Computed values

gaseous W(CO)3(PH3)⁺, doublet, cation of: tricarbonyl(phosphine)tungsten / ωB97X-D3(BJ) / largest C-W-P angle: 176 degrees